Simulation summary

Crystal	Space group	Method	Formation energy from the elements [eV atom⁻¹]
Al2RhO5	P21/c	r2SCAN meta-GGA	-2.41